Simulation summary

[PBEsol on HSE06 geometries] cubic Y2O3 in Ia-3, N on O's site, charge 0, spin 1/2, about C1 symmetry, nucleus: Y with 5 O at 2.24 to 2.35 Å and 1 N at 2.32 Å, 2.32 Å from the atom with the most spin (remark: the isotropic part lacks core polarization): isotropic part of the ⁸⁹Y hyperfine tensor = 5.38 MHz, anisotropic ⁸⁹Y hyperfine parameter b (A∥ = a + 2b) = -0.41 MHz